DFT results

According to rev-vdW-DF2, the reaction SiF(CH3)3* → SiF(CH3)2* + CH3* on Mo(110) (remark: not checked against measurements) has a reaction energy with each species adsorbed separately of -1.02 eV.
According to r²SCAN+rVV10, the reaction HfCp2Cl2 → C10H9Cl2Hf* + H* (by C-H scission; HfCp2Cl2 = dichlorobis(cyclopentadienyl)hafnium) at a full inhibitor layer of acetylacetone (enol) (bound by Hacac → C5H7O2* + ½ H2; 2.5 per nm²) on bare Ru(0001) surface (supercell area of 1.57 nm²) (remark: not checked against measurements; the inhibitors move aside, over an unknown barrier) has a final-state energy with products adsorbed, relative to reactants at infinite separation of 0.14 eV.
According to r²SCAN+rVV10//rev-vdW-DF2, the loss of one H atom from adsorbed CH<sub>2</sub>NH to the W(110) surface, leaving CHNH* and H* (remark: not checked against measurements) has a reaction energy with each species adsorbed separately of -0.85 eV.
According to r²SCAN+rVV10, the reaction O-H* + GeH4 → O-GeH3* + H2 on dehydrated amorphous SiO<sub>2</sub> with 1.4 free OH groups per nm² and strained, exposed Si atoms (supercell area of 1.45 nm²) (remark: not checked against measurements; one patch of a glass that a learned potential made; the slab has a lower form) has a final-state energy with products adsorbed, relative to reactants at infinite separation of -0.38 eV, a ΔE<sub>rxn</sub> (separated reactants → separated products) of -0.34 eV and a desorption energy of the gaseous by-product of 0.04 eV.
At the RPBE//rev-vdW-DF2 level, the reaction Ir(EtCp)(chd)* → Ir(cyclo[CH2CHCHCHCHCH])(EtCp)* + H* on Ir(111) (chd: 1,3-cyclohexadiene) (remark: this method puts whole depositions too far uphill) shows a reaction energy with each species adsorbed separately of -1.53 eV.
According to rev-vdW-DF2, the reaction Rh(CH2CHCHCH2)(Cp)* + O* → Rh(Cp)* + CH2CHCHCH2O* on Rh(111) (remark: this method puts whole depositions too far uphill) has a reaction energy with each species adsorbed separately of 0.06 eV.
At the rev-vdW-DF2 level, the reaction Mo(C6H6)(NH3)* → Mo(NH3)* + C6H6* on Mo/N-terminated β-Mo2N(001) (remark: this method puts whole depositions too far uphill; close to its periodic image, so may depend on the cell's size) shows a reaction energy with each species adsorbed separately of -0.38 eV.